LDA gives intermetallic UV2 (Fd-3m, #227) (remark: without LO-TO splitting) a maximum zone-center phonon frequency (no LO-TO splitting) of 356 cm-1.

rev-vdW-DF2 gives AsCl3 (R-3, #148) (pressurized to 6 GPa) (remark: without LO-TO splitting) a maximum zone-center phonon frequency (no LO-TO splitting) of 338 cm-1.